First-principles data

According to r2SCAN meta-GGA, NaCoSi [P4/nmm] has an average volume per atom of 17 Å3/atom.